an extra Bi atom in amorphous TaN, relaxed from the largest voids, mean over sites | DFT-r2SCAN (remark: this method missed its lab check; a learned potential made the glass; other atoms move most in some hops; an estimate, as the glass settled further at some sites; single hops understate the barrier to diffusion) | solution energy at the saddle point of the lowest-barrier hop, relative to bulk Bi 5.63 eV